{"formula": "Ta3Cr2NbC6", "sg": "Pmm2", "xc": "PET-OMat-S (machine-learned potential)", "volume per atom [A^3/atom]": 11}